Calculated properties

| Crystal | System | Theory | Remark | Partial charge of the attacked silicon from Bader analysis [e] | Leaving C Bader charge [e] |
|---|---|---|---|---|---|
| hydrogenated amorphous SiC with 42 atomic percent hydrogen (simulated as Si40C44H60) | reaction Si-C + HCl → Si-Cl + H-C of one molecule with one Si-C bond, at one 1.9 Å bond picked for a low transition state, with the attacked Si bonded to 4 C, and the leaving C to 4 Si at angles of 84°, 104° and 136° to the bond, before the molecule comes | r2SCAN+rVV10 | the glass is a bond-switching model | 2.78 | -2.71 |